Relaxed structures from a DFT study of these cases:
- a Si vacancy with added 2 H near the interface of HfSiO4 on Si(001)
- a Si vacancy near the interface of HfSiO4 on Si(001)

They can include metastable forms and reference structures, such as a clean host or a free molecule. Learned potentials proposed many of the starting structures, and made any amorphous part.

A periodic cell (H6Hf19O88Si122, charge -2), relaxed in r2SCAN:
235
Lattice="10.8885 0 0 0 10.8885 0 -1.2979 0.0441 32.6726" pbc="T T T"
O 9.256 1.434 0.13
O 1.219 3.945 0.053
O 3.595 6.821 0.054
Si 4.83 5.78 0.431
Si 5.636 10.253 0.433
Si 0.26 5.226 0.456
Si 8.115 2.503 0.634
Si 7.443 8.658 0.616
Si 10.358 0.352 0.688
Si 2.293 2.893 0.745
Si 2.556 7.93 0.72
Si 9.338 4.185 1.73
Si 6.491 1.242 1.763
Si 6.463 6.877 1.782
Si 3.849 9.539 1.838
Si 3.856 4.158 1.902
Si 9.199 9.574 1.88
Si 1.054 1.418 2.037
Si 1.113 6.731 2.058
Si 7.9 5.495 3.085
Si 2.479 0.004 3.228
Si 5.203 2.691 3.151
Si 10.57 8.178 3.224
Si 7.866 0.03 3.28
Si 10.593 2.849 3.287
Si 5.133 8.159 3.263
Si 2.516 5.434 3.386
Si 6.577 4.092 4.498
Si 3.819 1.389 4.58
Si 9.239 1.429 4.602
Si 9.203 6.821 4.567
Si 1.095 9.53 4.572
Si 6.504 9.533 4.613
Si 1.092 4.103 4.687
Si 3.838 6.839 4.688
Si 10.627 0.037 5.923
Si 5.232 5.441 5.937
Si 5.156 0.022 5.963
Si 2.457 2.715 5.99
Si 7.892 2.772 5.957
Si 10.59 5.492 5.965
Si 2.444 8.204 5.989
Si 7.868 8.172 5.962
Si 1.094 1.354 7.35
Si 6.534 1.388 7.299
Si 3.842 4.108 7.294
Si 9.254 4.116 7.341
Si 1.075 6.838 7.32
Si 9.256 9.551 7.273
Si 6.545 6.802 7.355
Si 3.803 9.563 7.36
Si 2.472 5.478 8.648
Si 7.893 10.896 8.647
Si 2.443 0.017 8.744
Si -0.27 2.74 8.694
Si 5.183 2.746 8.653
Si 7.905 5.457 8.732
Si -0.274 8.211 8.652
Si 5.172 8.178 8.707
Si 3.86 1.405 10.039
Si 9.228 1.363 10.033
Si 1.13 4.117 10.022
Si 9.285 6.859 10.038
Si 6.518 4.073 10.064
Si 3.777 6.839 10.069
Si 1.069 9.507 10.074
Si 6.544 9.56 10.056
Si 7.855 2.679 11.428
Si 2.511 2.775 11.387
Si -0.214 5.501 11.371
Si 5.149 5.452 11.399
Si 7.924 8.193 11.414
Si -0.309 10.885 11.391
Si 5.144 10.889 11.416
Si 2.485 8.241 11.473
Si 1.162 1.331 12.64
Si 9.326 4.059 12.636
Si 6.624 6.713 12.699
Si 6.495 1.318 12.849
Si 3.838 4.12 12.841
Si 1.113 6.829 12.817
Si 4.021 9.413 12.829
Si 9.227 9.567 12.835
H 5.937 7.534 13.721
Si -0.18 2.702 13.92
Si 2.552 10.868 13.937
Si 7.954 5.332 14.015
Si 5.165 2.726 14.235
Si 2.459 5.465 14.225
Si -0.289 8.182 14.171
Si 7.808 10.829 14.274
H 4.21 7.852 14.456
Si 9.325 1.437 15.277
Si 1.046 4.024 15.403
Si 9.08 6.846 15.415
Si 1.203 9.602 15.381
Si 3.689 1.343 15.5
Si 6.621 4.08 15.539
Si 3.827 6.878 15.561
Si 6.454 9.488 15.685
Si -0.097 0.212 16.599
Si -0.51 5.309 16.556
Si 5.668 5.928 16.641
Si 8.364 2.973 16.762
Si 2.763 8.551 16.819
Si 4.96 10.789 16.837
Si 2.039 2.448 16.864
Si 7.312 7.636 16.859
O 9.36 4.21 17.242
O 0.917 1.292 17.417
O 3.846 9.668 17.613
H 10.036 10.33 17.618
O 0.317 6.16 17.679
H 5.25 5.524 18.012
O 5.303 0.89 18.135
O 8.202 2.072 18.096
O 2.065 8.223 18.287
O 2.392 3.004 18.358
O 7.63 7.497 18.499
Hf 0.566 7.18 19.281
Si 4.747 1.03 19.623
O 3.116 0.668 19.67
O -0.34 0.477 19.841
O 9.899 8.575 19.773
Hf 3.176 9.427 19.803
Hf 8.813 1.752 19.933
Hf 1.488 2.105 19.915
O 9.794 5.9 20.017
O -0.152 3.27 20.134
O 4.123 7.754 20.138
O 7.501 0.406 20.306
O 5.06 2.465 20.28
O 4.293 5.068 20.264
O 1.905 6.27 20.334
Hf 8.23 7.304 20.332
O 1.261 9.261 20.33
O 8.293 3.659 20.471
Si -0.243 9.864 20.494
O 5.181 10.557 20.472
Si 9.692 4.402 20.719
Si 3.471 6.386 20.749
Si 4.184 3.638 21.013
O 2.646 3.182 21.077
O 7.573 8.996 21.259
Si 6.601 10.376 21.419
O 7.022 6.238 21.663
O 1.348 0.973 21.898
O 9.306 1.684 22.122
O 3.147 9.777 22.065
O -0.649 9.919 22.061
O 9.946 4.741 22.298
O 3.567 6.57 22.337
O 9.267 7.373 22.375
O 4.844 3.912 22.511
O 5.715 9.251 22.601
Si 2.635 0.31 22.703
O 6.889 0.562 22.654
O 3.803 1.371 22.93
Si 7.981 1.675 23.119
Si 9.631 6.037 23.228
Hf 7.313 8.014 23.174
Hf -0.211 0.419 23.291
Hf 6.514 5.069 23.3
Hf 4.085 8.22 23.287
O 7.255 3.097 23.374
O 5.706 6.972 23.885
O 2.035 8.005 24.019
O 8.222 5.873 24.059
O 1.827 10.915 24.102
Hf 4.584 2.683 24.184
O 0.01 6.178 24.205
O 8.864 1.004 24.358
O 7.817 9.127 24.67
Si 1.312 6.826 24.885
O -0.257 10.033 24.949
O 5.665 1.289 25.02
O 5.608 4.397 25.183
O 2.421 5.68 25.221
O 3.947 9.207 25.158
O 3.018 3.127 25.32
Hf 1.715 9.445 25.699
Hf 8.839 10.324 25.776
Si 2.526 4.395 26.199
O 0.939 7.691 26.205
Si 5.894 1.09 26.582
Si 4.509 9.258 26.68
O 7.431 0.678 26.928
O 1.067 4.268 26.931
O -1.065 1.186 26.953
O 5.639 8.155 27.053
O 5.051 10.716 27.084
Hf 5.704 4.416 27.199
O 1.205 10.641 27.208
O 5.606 2.486 27.308
O 3.581 4.615 27.445
O 8.979 9.188 27.403
O 3.151 9.092 27.528
O 7.626 4.705 27.728
Si 0.202 0.777 27.814
O 1.123 2.015 28.4
O 5.193 6.138 28.643
Si 5.799 7.647 28.61
Hf 8.405 1.09 28.675
Hf 0.598 4.095 28.777
O 9.569 3.205 28.889
Si 8.475 8.892 28.898
Si 8.644 4.596 28.979
O -0.926 5.609 29.049
O 7.385 7.678 28.98
O 3.531 0.847 29.055
O -0.59 0.293 29.179
O 7.838 10.262 29.473
Si 2.305 1.696 29.577
O 5.244 3.8 29.553
O 1.618 5.716 29.635
O 4.912 8.563 29.582
Hf 3.682 5.043 29.695
Hf 3.352 9.775 29.655
O 7.174 2.075 29.78
O -1.086 8.503 29.815
O 2.406 3.309 29.89
O 1.621 8.776 29.924
O 7.72 4.554 30.322
Si 6.548 3.398 30.43
Hf 0.179 7.015 30.401
O 1.573 0.673 30.61
Hf 0.196 10.099 30.741
O 3.861 10.266 31.548
O 3.977 5.391 31.581
O -0.948 6.095 31.715
H 6.572 8.304 31.918
O 6.121 3.192 31.964
O -1.043 10.793 32.037
O 0.4 8.422 32.052
H 1.703 2.238 32.325

A periodic cell (H6Hf19O88Si122, charge -2), relaxed in r2SCAN:
235
Lattice="10.8885 0 0 0 10.8885 0 -1.2979 0.0441 32.6726" pbc="T T T"
O 1.211 3.953 0.046
O 3.587 6.828 0.043
O 9.249 1.441 0.121
Si 0.253 5.235 0.449
Si 4.823 5.788 0.425
Si 5.629 10.262 0.426
Si 8.109 2.511 0.626
Si 7.435 8.666 0.611
Si 10.352 0.36 0.678
Si 2.285 2.901 0.739
Si 2.551 7.938 0.713
Si 9.33 4.194 1.722
Si 6.484 1.252 1.756
Si 6.454 6.886 1.776
Si 3.842 9.55 1.831
Si 3.847 4.167 1.896
Si 9.193 9.583 1.873
Si 1.045 1.426 2.03
Si 1.106 6.74 2.05
Si 5.194 2.7 3.144
Si 7.89 5.503 3.079
Si 2.469 0.012 3.221
Si 10.562 8.188 3.216
Si 7.859 0.04 3.273
Si 10.584 2.859 3.279
Si 5.124 8.17 3.255
Si 2.508 5.445 3.379
Si 6.566 4.101 4.493
Si 3.81 1.398 4.573
Si 9.23 1.44 4.597
Si 9.193 6.831 4.559
Si 1.085 9.54 4.567
Si 6.497 9.543 4.605
Si 1.083 4.113 4.678
Si 3.829 6.851 4.681
Si 10.616 0.047 5.919
Si 5.219 5.452 5.93
Si 5.147 0.03 5.955
Si 2.447 2.724 5.981
Si 7.881 2.781 5.952
Si 10.581 5.502 5.957
Si 2.434 8.214 5.984
Si 7.859 8.181 5.955
Si 1.085 1.364 7.343
Si 6.523 1.396 7.294
Si 3.831 4.117 7.285
Si 9.245 4.126 7.333
Si 1.064 6.848 7.313
Si 6.533 6.812 7.347
Si 9.242 9.561 7.272
Si 3.794 9.573 7.354
Si 7.874 0.014 8.648
Si 5.169 2.752 8.643
Si 2.458 5.485 8.64
Si -0.285 8.22 8.648
Si 2.439 0.033 8.737
Si -0.28 2.75 8.687
Si 7.896 5.468 8.722
Si 5.159 8.185 8.702
Si 3.854 1.417 10.041
Si 9.218 1.37 10.024
Si 1.116 4.127 10.018
Si 6.511 4.076 10.046
Si 9.268 6.871 10.035
Si 3.768 6.839 10.06
Si 1.068 9.517 10.062
Si 6.517 9.572 10.06
Si 7.841 2.683 11.417
Si 2.504 2.793 11.384
Si 5.142 5.445 11.382
Si -0.236 5.509 11.366
Si 7.898 8.203 11.412
Si -0.308 10.898 11.378
Si 5.097 10.875 11.431
Si 2.462 8.231 11.459
Si 1.154 1.347 12.634
Si 9.305 4.067 12.632
Si 6.604 6.712 12.689
Si 6.462 1.33 12.834
Si 3.822 4.145 12.844
Si 1.102 6.824 12.808
Si 3.973 9.378 12.849
Si 9.235 9.565 12.81
H 5.789 7.434 13.702
Si -0.169 2.738 13.915
Si 2.509 10.854 13.935
Si 7.931 5.336 14.015
Si 5.154 2.746 14.236
Si 2.51 5.554 14.236
Si -0.29 8.189 14.157
Si 7.859 10.889 14.222
H 5.614 8.961 14.917
Si 9.337 1.482 15.274
Si 1.089 4.058 15.387
Si 9.109 6.824 15.395
Si 3.916 7.075 15.358
Si 1.18 9.589 15.401
Si 3.66 1.345 15.473
Si 6.587 4.117 15.561
Si 6.628 9.61 15.831
Si -0.111 0.224 16.594
Si -0.485 5.301 16.551
Si 5.572 5.981 16.601
Si 8.348 3 16.763
Si 2.765 8.485 16.768
Si 2.03 2.457 16.856
Si 7.346 7.552 16.857
Si 4.907 10.826 16.862
O 9.369 4.216 17.238
O 0.904 1.305 17.41
O 3.858 9.656 17.576
H 9.988 10.373 17.613
O 0.309 6.171 17.68
H 5.267 5.631 18.018
O 5.302 0.914 18.134
O 8.195 2.077 18.084
O 2.09 8.23 18.285
O 2.399 2.999 18.351
O 7.662 7.491 18.486
Hf 0.585 7.192 19.271
Si 4.748 1.038 19.631
O 3.122 0.667 19.66
O -0.329 0.481 19.833
O 9.909 8.58 19.766
Hf 3.18 9.421 19.772
Hf 8.824 1.758 19.921
Hf 1.493 2.107 19.909
O 9.806 5.903 20.017
O -0.145 3.272 20.127
O 4.137 7.761 20.144
O 7.517 0.403 20.289
O 5.067 2.47 20.283
O 4.303 5.073 20.262
O 1.915 6.274 20.331
Hf 8.246 7.301 20.334
O 1.271 9.266 20.324
O 8.302 3.662 20.459
Si -0.233 9.868 20.488
O 5.196 10.561 20.458
Si 9.701 4.405 20.715
Si 3.481 6.391 20.747
Si 4.188 3.645 21.012
O 2.652 3.186 21.07
O 7.582 8.997 21.248
Si 6.614 10.378 21.408
O 7.032 6.24 21.655
O 1.355 0.976 21.889
O 9.313 1.689 22.109
O 3.157 9.783 22.056
O -0.642 9.923 22.054
O 9.95 4.74 22.296
O 3.574 6.573 22.336
O 9.274 7.375 22.365
O 4.847 3.919 22.51
O 6.898 0.572 22.637
O 5.727 9.258 22.59
Si 2.642 0.313 22.694
O 3.807 1.378 22.922
Si 7.989 1.683 23.108
Si 9.636 6.039 23.222
Hf 7.319 8.02 23.167
Hf -0.203 0.424 23.283
Hf 6.518 5.075 23.298
Hf 4.089 8.231 23.273
O 7.264 3.105 23.364
O 5.714 6.98 23.876
O 2.041 8.012 24.011
O 1.833 0.032 24.094
O 8.227 5.88 24.053
Hf 4.584 2.688 24.181
O 0.016 6.184 24.197
O 8.87 1.011 24.346
O 7.824 9.136 24.66
Si 1.317 6.833 24.877
O -0.252 10.041 24.941
O 5.668 1.293 25.011
O 3.955 9.214 25.146
O 5.611 4.402 25.176
O 2.424 5.685 25.214
O 3.018 3.132 25.316
Hf 1.722 9.452 25.692
Hf 8.844 10.333 25.769
Si 2.525 4.401 26.193
O 0.943 7.698 26.196
Si 5.897 1.095 26.573
Si 4.514 9.263 26.67
O 7.435 0.687 26.918
O -1.062 1.193 26.944
O 1.066 4.277 26.924
O 5.641 8.158 27.044
O 5.056 10.72 27.078
Hf 5.703 4.422 27.196
O 1.209 10.649 27.2
O 5.605 2.491 27.297
O 3.581 4.623 27.439
O 8.98 9.195 27.393
O 3.153 9.099 27.514
O 7.626 4.711 27.722
Si 0.204 0.785 27.805
O 1.124 2.023 28.392
O 5.193 6.145 28.637
Si 5.8 7.654 28.602
Hf 8.407 1.099 28.667
Hf 0.598 4.103 28.77
O 9.568 3.21 28.883
Si 8.476 8.899 28.889
O 3.53 0.855 29.047
Si 8.644 4.602 28.974
O -0.927 5.615 29.043
O 7.386 7.685 28.972
O -0.588 0.299 29.17
O 5.244 3.807 29.543
O 7.839 10.27 29.462
Si 2.305 1.704 29.571
O 1.617 5.725 29.628
O 4.912 8.572 29.571
Hf 3.352 9.783 29.646
Hf 3.681 5.051 29.69
O 7.172 2.081 29.769
O -1.085 8.511 29.806
O 2.405 3.317 29.883
O 1.621 8.785 29.916
O 7.719 4.559 30.316
Si 6.546 3.404 30.421
Hf 0.178 7.023 30.395
O 1.571 0.683 30.604
Hf 0.196 10.108 30.735
O 3.858 10.274 31.539
O 3.973 5.399 31.575
O -0.952 6.104 31.707
H 6.565 8.312 31.913
O 6.114 3.197 31.954
O 0.396 8.432 32.044
O -1.048 10.802 32.027
H 1.695 2.247 32.318

A periodic cell (H6Hf19O88Si122, charge -1, net moment 1 μB), relaxed in r2SCAN:
235
Lattice="10.8885 0 0 0 10.8885 0 -1.2979 0.0441 32.6726" pbc="T T T"
O 9.264 1.425 0.134
O 1.23 3.934 0.055
O 3.611 6.814 0.065
Si 4.844 5.769 0.429
Si 5.645 10.242 0.434
Si 0.272 5.217 0.453
Si 8.124 2.496 0.631
Si 7.454 8.647 0.612
Si 10.367 0.343 0.687
Si 2.305 2.881 0.741
Si 2.567 7.921 0.718
Si 9.351 4.175 1.729
Si 6.502 1.231 1.761
Si 6.477 6.866 1.78
Si 3.864 9.525 1.844
Si 3.869 4.145 1.898
Si 9.21 9.563 1.877
Si 1.066 1.407 2.035
Si 1.126 6.72 2.056
Si 5.215 2.68 3.147
Si 7.913 5.484 3.083
Si 10.582 8.167 3.219
Si 2.491 10.881 3.224
Si 7.878 0.018 3.276
Si 10.606 2.839 3.284
Si 5.151 8.143 3.267
Si 2.53 5.422 3.381
Si 6.59 4.08 4.494
Si 3.832 1.378 4.575
Si 9.253 1.416 4.597
Si 9.217 6.809 4.563
Si 1.108 9.518 4.566
Si 6.524 9.52 4.614
Si 1.106 4.092 4.683
Si 3.853 6.821 4.688
Si 10.642 0.026 5.918
Si 7.906 2.76 5.949
Si 5.246 5.423 5.938
Si 5.17 0.009 5.954
Si 2.47 2.702 5.985
Si 10.603 5.48 5.958
Si 2.457 8.19 5.979
Si 7.89 8.16 5.963
Si 1.105 1.345 7.345
Si 6.548 1.373 7.288
Si 3.853 4.088 7.297
Si 9.267 4.104 7.334
Si 1.09 6.827 7.31
Si 6.558 6.79 7.348
Si 9.281 9.542 7.279
Si 3.815 9.551 7.348
Si 5.198 2.72 8.649
Si 2.476 5.462 8.64
Si 7.911 10.893 8.639
Si -0.258 2.729 8.69
Si 7.919 5.446 8.721
Si -0.246 8.197 8.656
Si 5.182 8.168 8.695
Si 2.459 10.891 8.734
Si 3.863 1.385 10.04
Si 9.245 1.354 10.031
Si 1.141 4.103 10.02
Si 6.536 4.051 10.044
Si 9.304 6.843 10.026
Si 6.572 9.54 10.037
Si 3.799 6.812 10.052
Si 1.097 9.505 10.081
Si 5.217 0.018 11.405
Si 7.875 2.682 11.423
Si 2.522 2.766 11.389
Si 5.159 5.417 11.372
Si -0.211 5.486 11.367
Si 7.948 8.182 11.395
Si -0.299 10.872 11.393
Si 2.483 8.172 11.474
Si 1.134 1.358 12.633
Si 9.302 4.089 12.648
Si 6.606 6.72 12.649
Si 3.842 4.115 12.84
Si 1.096 6.805 12.833
Si 3.889 9.564 12.763
Si 9.229 9.562 12.83
Si 6.521 1.341 12.862
H 5.817 7.592 13.548
Si -0.208 2.725 13.931
Si 2.487 0.044 14.014
Si 7.919 5.367 14.028
Si 5.166 2.735 14.241
Si 2.446 5.442 14.226
Si -0.299 8.178 14.171
Si 7.823 10.839 14.269
H 4.228 7.81 14.525
Si 9.317 1.448 15.286
Si 1.028 4.024 15.418
Si 9.07 6.855 15.425
Si 1.171 9.59 15.403
Si 3.687 1.381 15.531
Si 6.613 4.087 15.552
Si 3.779 6.851 15.584
Si 6.449 9.523 15.664
Si -0.121 0.213 16.611
Si -0.519 5.323 16.572
Si 5.649 5.931 16.644
Si 8.358 2.98 16.778
Si 7.29 7.647 16.848
Si 2.741 8.555 16.841
Si 4.944 10.796 16.845
Si 2.017 2.457 16.889
O 9.353 4.22 17.25
O 0.91 1.282 17.404
O 3.844 9.664 17.589
H 10.002 10.341 17.628
O 0.314 6.186 17.674
H 5.226 5.557 18.019
O 5.303 0.883 18.138
O 8.196 2.07 18.098
O 2.043 8.243 18.3
O 2.364 3.011 18.376
O 7.598 7.542 18.482
Hf 0.549 7.187 19.301
Si 4.739 1.033 19.627
O 3.107 0.672 19.661
O -0.346 0.478 19.846
O 9.882 8.585 19.772
Hf 3.161 9.437 19.85
Hf 8.805 1.751 19.947
Hf 1.48 2.117 19.957
O 9.773 5.907 20.001
O -0.16 3.28 20.136
O 4.114 7.757 20.121
O 7.484 0.412 20.307
O 5.05 2.472 20.271
O 4.288 5.071 20.257
O 1.899 6.274 20.333
Hf 8.205 7.315 20.329
O 1.242 9.249 20.352
O 8.281 3.661 20.461
Si -0.259 9.866 20.507
O 5.168 10.562 20.479
Si 9.676 4.411 20.713
Si 3.468 6.391 20.745
Si 4.186 3.646 21.017
O 2.647 3.194 21.097
O 7.562 9.004 21.259
Si 6.59 10.382 21.43
O 7.014 6.245 21.652
O 1.348 0.975 21.902
O 9.302 1.687 22.12
O 3.14 9.781 22.064
O -0.665 9.927 22.071
O 9.933 4.752 22.288
O 3.571 6.579 22.33
O 9.262 7.381 22.352
O 4.851 3.916 22.51
O 5.709 9.258 22.605
Si 2.634 0.314 22.714
O 6.885 0.572 22.658
O 3.805 1.372 22.928
Si 7.981 1.681 23.125
Si 9.629 6.052 23.217
Hf 7.314 8.019 23.178
Hf -0.214 0.42 23.306
Hf 6.516 5.07 23.305
Hf 4.09 8.216 23.303
O 7.268 3.11 23.373
O 5.706 6.977 23.887
O 8.219 5.901 24.05
O 2.041 8.008 24.02
O 1.825 10.918 24.109
Hf 4.579 2.689 24.189
O 0.011 6.191 24.188
O 8.866 1.008 24.36
O 7.816 9.137 24.666
Si 1.312 6.828 24.881
O 5.669 1.302 25.019
O -0.258 10.035 24.955
O 5.609 4.402 25.177
O 2.416 5.677 25.215
O 3.947 9.209 25.164
O 3.015 3.127 25.323
Hf 1.718 9.443 25.71
Hf 8.837 10.326 25.786
Si 2.522 4.397 26.201
O 0.938 7.689 26.203
Si 5.895 1.097 26.581
Si 4.513 9.263 26.685
O 7.43 0.68 26.93
O 1.065 4.27 26.932
O -1.066 1.182 26.955
O 5.644 8.162 27.058
O 5.047 10.725 27.078
Hf 5.706 4.423 27.2
O 1.199 10.631 27.22
O 5.608 2.494 27.306
O 3.58 4.619 27.444
O 8.976 9.184 27.405
O 3.153 9.094 27.532
O 7.626 4.709 27.729
Si 0.2 0.775 27.819
O 1.127 2.013 28.398
O 5.192 6.14 28.642
Si 5.8 7.649 28.614
Hf 8.402 1.091 28.68
Hf 0.598 4.092 28.778
O 9.568 3.205 28.889
Si 8.473 8.891 28.902
Si 8.645 4.597 28.981
O 7.385 7.676 28.988
O 3.539 0.845 29.056
O -0.925 5.61 29.052
O -0.592 0.298 29.186
O 7.837 10.262 29.476
Si 2.311 1.693 29.573
O 5.246 3.801 29.554
O 1.619 5.713 29.637
O 4.911 8.563 29.586
Hf 3.682 5.042 29.692
Hf 3.351 9.774 29.655
O 7.173 2.074 29.786
O -1.086 8.504 29.817
O 2.408 3.306 29.89
O 1.62 8.768 29.922
O 7.721 4.554 30.324
Si 6.549 3.4 30.431
Hf 0.179 7.011 30.393
O 1.58 0.663 30.603
Hf 0.2 10.093 30.735
O 3.987 5.384 31.58
O 3.861 10.26 31.555
O -0.941 6.089 31.718
H 6.585 8.291 31.915
O 6.126 3.191 31.968
O -1.032 10.783 32.042
O 0.412 8.416 32.055
H 1.713 2.223 32.323

A periodic cell (H6Hf19O88Si122, charge -1, net moment 1 μB), relaxed in r2SCAN:
235
Lattice="10.8885 0 0 0 10.8885 0 -1.2979 0.0441 32.6726" pbc="T T T"
O 9.264 1.425 0.134
O 1.231 3.935 0.055
O 3.611 6.814 0.065
Si 4.844 5.77 0.429
Si 5.645 10.243 0.433
Si 0.272 5.217 0.452
Si 8.124 2.497 0.631
Si 7.454 8.648 0.612
Si 10.367 0.343 0.687
Si 2.305 2.881 0.74
Si 2.567 7.922 0.718
Si 9.351 4.175 1.728
Si 6.502 1.232 1.761
Si 6.477 6.867 1.78
Si 3.864 9.525 1.844
Si 3.869 4.146 1.898
Si 9.21 9.563 1.877
Si 1.066 1.408 2.035
Si 1.126 6.72 2.056
Si 5.214 2.68 3.147
Si 7.912 5.484 3.082
Si 10.582 8.167 3.219
Si 2.491 10.882 3.224
Si 7.878 0.018 3.277
Si 10.606 2.839 3.284
Si 5.15 8.143 3.267
Si 2.53 5.422 3.381
Si 6.59 4.08 4.493
Si 3.831 1.378 4.575
Si 9.252 1.416 4.597
Si 9.216 6.81 4.563
Si 1.107 9.519 4.566
Si 6.524 9.52 4.614
Si 1.106 4.092 4.682
Si 3.852 6.822 4.688
Si 10.642 0.026 5.918
Si 7.905 2.76 5.949
Si 5.245 5.423 5.937
Si 5.169 0.009 5.954
Si 2.469 2.702 5.985
Si 10.602 5.48 5.958
Si 2.456 8.191 5.979
Si 7.889 8.16 5.963
Si 1.104 1.344 7.345
Si 6.547 1.373 7.287
Si 3.852 4.088 7.296
Si 9.266 4.104 7.334
Si 1.089 6.827 7.31
Si 6.557 6.79 7.348
Si 9.28 9.542 7.279
Si 3.814 9.551 7.348
Si 5.197 2.721 8.649
Si 2.475 5.462 8.64
Si 7.91 10.893 8.639
Si -0.259 2.729 8.689
Si 7.918 5.446 8.721
Si -0.247 8.197 8.656
Si 5.181 8.168 8.695
Si 2.458 10.891 8.734
Si 3.862 1.386 10.04
Si 9.244 1.354 10.031
Si 1.14 4.104 10.02
Si 6.535 4.051 10.044
Si 9.303 6.843 10.025
Si 6.571 9.54 10.037
Si 3.798 6.812 10.051
Si 1.096 9.505 10.081
Si 5.216 0.018 11.405
Si 7.875 2.682 11.423
Si 2.521 2.766 11.39
Si 5.158 5.416 11.371
Si -0.212 5.486 11.367
Si 7.948 8.182 11.395
Si -0.299 10.873 11.393
Si 2.482 8.173 11.474
Si 1.134 1.358 12.634
Si 9.302 4.089 12.648
Si 6.606 6.72 12.647
Si 3.842 4.116 12.84
Si 1.095 6.805 12.833
Si 3.888 9.564 12.763
Si 9.229 9.563 12.83
Si 6.52 1.341 12.862
H 5.814 7.59 13.545
Si -0.208 2.726 13.931
Si 2.487 0.044 14.015
Si 7.919 5.368 14.027
Si 5.166 2.736 14.241
Si 2.446 5.443 14.226
Si -0.3 8.178 14.171
Si 7.823 10.84 14.269
H 4.223 7.814 14.52
Si 9.316 1.449 15.286
Si 1.028 4.025 15.418
Si 9.07 6.855 15.424
Si 1.17 9.591 15.403
Si 3.687 1.382 15.531
Si 6.613 4.089 15.551
Si 3.78 6.854 15.582
Si 6.45 9.524 15.667
Si -0.122 0.214 16.611
Si -0.519 5.324 16.572
Si 5.65 5.934 16.642
Si 8.357 2.982 16.779
Si 7.291 7.648 16.848
Si 2.741 8.556 16.841
Si 4.944 10.797 16.845
Si 2.018 2.458 16.889
O 9.352 4.221 17.25
O 0.91 1.283 17.402
O 3.843 9.665 17.589
H 10.002 10.342 17.628
O 0.313 6.187 17.674
H 5.224 5.56 18.017
O 5.303 0.885 18.138
O 8.196 2.071 18.099
O 2.044 8.243 18.3
O 2.364 3.011 18.377
O 7.599 7.541 18.483
Hf 0.55 7.188 19.301
Si 4.739 1.033 19.628
O 3.107 0.673 19.662
O -0.345 0.479 19.847
O 9.882 8.586 19.772
Hf 3.162 9.438 19.85
Hf 8.805 1.752 19.948
Hf 1.48 2.118 19.958
O 9.774 5.908 20.002
O -0.16 3.28 20.137
O 4.115 7.758 20.121
O 7.484 0.413 20.308
O 5.051 2.472 20.272
O 4.289 5.072 20.258
O 1.9 6.275 20.333
Hf 8.206 7.316 20.329
O 1.243 9.25 20.352
O 8.282 3.662 20.462
Si -0.259 9.867 20.507
O 5.168 10.562 20.479
Si 9.677 4.412 20.715
Si 3.469 6.392 20.745
Si 4.187 3.647 21.018
O 2.647 3.196 21.097
O 7.563 9.005 21.259
Si 6.59 10.382 21.431
O 7.014 6.246 21.652
O 1.349 0.976 21.903
O 9.302 1.688 22.12
O 3.141 9.781 22.064
O -0.664 9.927 22.071
O 9.934 4.753 22.29
O 3.572 6.58 22.33
O 9.262 7.382 22.353
O 4.852 3.917 22.51
O 5.709 9.258 22.605
Si 2.635 0.315 22.714
O 6.886 0.573 22.659
O 3.806 1.373 22.928
Si 7.982 1.681 23.125
Si 9.63 6.053 23.218
Hf 7.315 8.02 23.178
Hf -0.213 0.421 23.307
Hf 6.516 5.071 23.306
Hf 4.091 8.217 23.303
O 7.267 3.109 23.375
O 5.706 6.978 23.888
O 2.042 8.008 24.021
O 8.219 5.901 24.05
O 1.826 10.918 24.109
Hf 4.581 2.688 24.19
O 0.011 6.193 24.189
O 8.867 1.009 24.36
O 7.817 9.138 24.666
Si 1.313 6.828 24.882
O 5.667 1.299 25.02
O -0.257 10.035 24.955
O 5.61 4.402 25.177
O 2.416 5.677 25.215
O 3.949 9.211 25.163
O 3.016 3.127 25.323
Hf 1.719 9.443 25.711
Hf 8.838 10.327 25.786
Si 2.523 4.397 26.201
O 0.94 7.689 26.204
Si 5.895 1.096 26.582
Si 4.514 9.263 26.685
O 7.432 0.682 26.929
O 1.065 4.27 26.932
O -1.065 1.183 26.955
O 5.643 8.16 27.058
O 5.051 10.723 27.082
Hf 5.706 4.423 27.201
O 1.2 10.631 27.221
O 5.607 2.493 27.306
O 3.581 4.619 27.444
O 8.976 9.185 27.405
O 3.154 9.094 27.531
O 7.627 4.709 27.73
Si 0.201 0.776 27.818
O 1.127 2.013 28.398
O 5.193 6.139 28.643
Si 5.8 7.648 28.614
Hf 8.403 1.092 28.679
Hf 0.599 4.092 28.778
O 9.569 3.205 28.89
Si 8.473 8.892 28.902
Si 8.645 4.597 28.981
O 7.385 7.677 28.987
O 3.539 0.846 29.056
O -0.925 5.61 29.052
O -0.592 0.298 29.186
O 7.838 10.263 29.475
Si 2.311 1.694 29.574
O 5.246 3.801 29.554
O 1.619 5.714 29.637
O 4.911 8.564 29.585
Hf 3.683 5.042 29.692
Hf 3.351 9.775 29.655
O 7.173 2.074 29.785
O -1.085 8.504 29.817
O 2.408 3.306 29.89
O 1.621 8.769 29.922
O 7.721 4.554 30.325
Si 6.549 3.4 30.431
Hf 0.18 7.012 30.393
O 1.58 0.664 30.604
Hf 0.201 10.094 30.735
O 3.987 5.385 31.58
O 3.861 10.261 31.555
O -0.94 6.09 31.718
H 6.585 8.293 31.915
O 6.126 3.191 31.968
O -1.032 10.783 32.042
O 0.412 8.416 32.055
H 1.714 2.224 32.322
